First-principles data

Cu16Mg7PdSi8Se24S8 (Cm), (010) surface | DFT (r2SCAN) | surface formation energy: 0.58 J/m²
Be3MgTe4 (P-4m2) | r2SCAN+rVV10 | magnetic moment per atom: 0.00 Bohr magnetons per atom
bismuth diselenide (C2/m) | G₀W₀@r2SCAN (with r2SCAN's spin-orbit coupling added) | calculated minimum direct band gap (G0W0+SOC): 0.98 eV | calculated E_g,dir − E_g (G0W0+SOC): 0.19 eV
Ta5Hf4KC8Sb2 (R-3m) | DFT (r2SCAN) | D_calc: 11.71 g/cm³ | energy relative to the most stable decomposition products: 95 meV/atom | atomisation energy per atom: 7.34 eV/atom | DOS(E_F): 0.37 per eV per atom
Mg4Fe8SiO4(SO4)7F8 (P1) | r2SCAN+U | magnetic moment per atom: 0.00 Bohr magnetons per atom
W2LaTlO8 (I-4), (112) slab | DFT (r2SCAN) | surface formation energy: 0.37 J/m²
ordered ZnSn0.5Si0.5As2 (I-42m), (001) slab | RPBE (remark: relaxed again to a volume 11% larger than its try's) | H adsorption energy (RPBE): 1.08 eV
vaterite-type YBO3 (C2/c) | DFT (r2SCAN) | D_calc: 4.50 g/cm³ | energy relative to the most stable decomposition products: -81 meV/atom | atomisation energy per atom: 7.11 eV/atom
Y2La4O9 (C2/m), treated as non-magnetic | DFT (r2SCAN) | ΔH_f: -3.72 eV/atom
NbO(PO4) (P212121) | DFT (r2SCAN) | K_0: 56 GPa
K2GeAs2 (Ibam) | rev-vdW-DF2 | D_calc: 3.26 g/cm³ | energy relative to the most stable decomposition products: -12 meV/atom
Be3Cu (R3m), (10-14) slab | DFT (r2SCAN) | surface formation energy: 2.54 J/m²
Ta2InCs3F14 (P21/m) | DFT (r2SCAN) | calculated E_g: 3.91 eV
Ir2BaP2 (P3221), (10-12) slab | DFT (r2SCAN) | WF: 4.01 eV
Mg10(CN2)9BrCl (P3m1) | hybrid DFT (HSE06) | calculated minimum direct band gap: 3.60 eV
TcIn23Sc7MgS48 (R3) | DFT (r2SCAN) | volume per atom: 21.9 Å^3/atom
Ni2MgH3 (Cmce), (001) slab | DFT (r2SCAN) | non-dissociative H2 adsorption energy with the r2SCAN functional: -0.26 eV
AuW2Ta (P4/nmm), (001) slab | the study of adsorption in HSE06+D4 (starting from r2SCAN's structures) | adsorption energy of hydrogen from HSE06 with the D4 dispersion correction: -0.29 eV
Pt5CoCaSb (P4/mmm), (112) slab | DFT (r2SCAN) (remark: on (112), with the saddle 0.13 eV below the gas) | ΔE‡_diss from H2O(g) (r²SCAN): 0.00 eV
ordered Mg0.5Zn0.5O (Fd-3m) | DFT (r2SCAN) | volume per atom: 9.5 Å^3/atom
Rh2O3(II)-type indium(III) oxide | r2SCAN+rVV10 | D_calc: 7.54 g/cm³ | energy relative to the most stable decomposition products: 28 meV/atom | atomisation energy per atom: 4.65 eV/atom; vs measured: In2O3 (D5_3, Ia-3): density 7.179 g/cm³; In2O3 (cubic, Ia-3): cohesive energy 2152 kJ/mol (atomization energy at 0 K)
BiBS3 (R-3) | r2SCAN+rVV10 | K_0: 31 GPa
WPt2 (Immm) | r2SCAN with the RPA's correction | average E_f of a set of vacancies after RPA correction: 2.33 eV
Sn7Ge15IrO48P (P1) | r2SCANh | bandgap calculated with spin–orbit coupling (SOC): 1.49 eV | energy relative to the most stable decomposition products: 92 meV/atom